According to HSE06, trigonal HfLi3AuHg intermetallic (P3m1, No. 156) (remark: doubtful: the cell and its end members may not have kept one structure) has an energy of mixing ΔE_mix (reference states: HfAu4Hg and HfLi4Hg, both in space group C2/m) of -238.4 meV/atom.